First-principles data

compound	symmetry	system	functional	result
Ge1 Nb2 O8 Sr1	#12	(001) plane strained biaxially by -1%	LAK	calculated VBM–CBM gap 4.6 eV
FeCo3Pt2 intermetallic	#10	-	DFT (r2SCAN)	N(E) within ~0.2 eV of EF 0.729 states/eV per atom; spin polarization around the Fermi energy -66.02 %; largest on-site spin moment 3.075 Bohr magnetons
sodium lithium selenide (NaLiSe)	#131	-	hybrid DFT (HSE06)	E_form -1.2 eV/atom
NbWSi	Pnma	-	hybrid DFT (HSE06)	E_form -0.5 eV/atom
hafnium vanadium nitride (Hf3VN4)	#47	-	hybrid DFT (HSE06)	N(E) within ~0.2 eV of EF 0.182 states/eV per atom; spin polarization around the Fermi energy -13.64 %; largest on-site spin moment 2.104 Bohr magnetons
Sc2GaN3	P2/m	-	DFT (LDA)	calculated lowest direct bandgap 0.473 eV
S1 Se1 Te2 Zn4	#8	under uniaxial strain of -1.5% in the [010] direction	hybrid DFT (HSE06)	lattice constant a 13.77 angstrom; b lattice parameter 4.083 angstrom; c-axis length 7.219 angstrom; density ρ 5.211 g cm⁻³; average nearest-neighbor distance ⟨dNN⟩ 2.456 angstrom; minimum first-shell coordination distance d_min of Te 2.587 angstrom
ordered In0.75Ga0.25	#139	-	DFT (LDA)	atomic volume 23 Å^3/atom